| formula | system | theory | remark | ⁶⁷Zn quadrupole coupling C_Q (eQV_zz/h) [MHz] |
|---|---|---|---|---|
| amorphous In-Ga-Zn oxide (In:Ga:Zn = 3:1:2) | Zn atom (bonded to 4 O at 1.92 to 2.00 Å), defect-free, quenched sample 2 | LAK on r2SCAN geometries | such values missed their lab check; a learned potential made the glass | 10.3 |